PBEsol run on (101) surface of α-cristobalite SiO₂ with 4.9 Q³ silanols/nm², band of the antisymmetric C-H stretch of CH3 bonded to Hf (2 modes per cell) at the reacting site after the step O-H* + Hf(MeCp)2Me(OMe) → O-Hf(MeCp)Me(OMe)* + MeCpH, 1.6 nm² supercell (remark: the product may have lower forms) finished: mean internuclear distance r of the bonds taking part in the stretch = 1.106 angstrom
r2SCAN+rVV10 run on H-terminated Si(111) (apart from the reaction site), band of the Si-H stretch of SiH bonded to two Cl and Si (one mode per cell) at the reacting site after the step SiHCl3(g) → SiHCl2* + Cl* (at two neighbouring top atoms (bare Si and bare Si)), 1.2 nm² supercell (remark: the product may have lower forms) finished: mean internuclear distance r of the bonds taking part in the stretch = 1.479 angstrom, bond-projected interatomic force constant in Cartesian coordinates = 17.1 eV/Å²
rev-vdW-DF2 run on amorphous Si₃N₄ at surface coverages of 4.3 nm⁻² for NH₂ and 4.3 nm⁻² for NH, band of the symmetric C-H stretch of CH3 bonded to N (the higher in wavenumber of 2 such; one mode per cell) at the reacting site after the step N-H* + Hf(NMe2)4 → N-Hf(NMe2)3* + HNMe2, 1.2 nm² supercell (remark: one small patch, and a learned potential made the glass; the product may have lower forms) finished: mean internuclear distance r of the bonds taking part in the stretch = 1.107 angstrom
PBEsol run on amorphous InGaZnO₄ with 6.9 OH/nm², band of the Ti-O stretch of O bonded to Ga and Ti (one mode per cell) at the reacting site after the step O-H* + TiCl4 → O-TiCl3* + HCl, 1.2 nm² supercell (remark: one small patch, and a learned potential made the glass; the product may have lower forms) finished: mean internuclear distance r of the bonds taking part in the stretch = 1.721 angstrom
rev-vdW-DF2 run on hydroxylated (-111) face of monoclinic-phase HfO₂ with singly coordinated OH at 2.3 nm⁻² and bridging OH at 2.3 nm⁻², band of the Ru-C stretch of CH bonded to two C and Ru (2 modes per cell) at the reacting site after the step O-H* + Ru(EtCp)(dmpd) → O-Ru(EtCp)* + Hdmpd (dmpd = 2,4-dimethylpentadienyl), 1.3 nm² supercell (remark: the product may have lower forms) finished: mean internuclear distance r of the bonds taking part in the stretch = 2.138 angstrom